H/Al₀.₂₅Ga₀.₇₅N(0001), with the reaction site excluded from the H coverage, reaction Mg(C5H5)2(g) + NH2* → NH(MgC5H5)* + C5H6(g) (exchange with a surface group; the two bonds swap partners) at a surface Ga atom, θ(H) = 3/4, H adsorbed on a neighbouring Ga atom, in-plane cell area 1.04 nm²; transition-state theory on r²SCAN+rVV10 (remark: not checked against measurements; a higher saddle may lie on the way; one random arrangement of the alloy; the saddle covers only a later part of the step; the surface rearranged as it relaxed); log10 of the rate constant of crossing the barrier in s⁻¹ (from the start of the path, 700 °C): 3.7; log10 of the rate constant of crossing the barrier in s⁻¹ (from the start of the path, 900 °C): 5.4; log10 of the rate constant of crossing the barrier in s⁻¹ (from the start of the path, 1100 °C): 6.6
InGaZnO₄ quenched into the amorphous state at 270 K ps⁻¹, O atom (bonded to 1 In, 1 Ga and 1 Zn; 3.82 Å from the defect) at an O vacancy (charge 0; the missing O was bonded to 1 In, 1 Ga and 2 Zn; nearest metals Ga at 1.5 Å, In at 1.9 Å, Zn at 2.2 Å, Zn at 2.5 Å and In at 3.5 Å); HSE06 on r²SCAN geometries (remark: such values missed their lab check; a learned potential made the glass; the sign means little, as η is near 1); quadrupole coupling C_Q of ¹⁷O: 4.39 MHz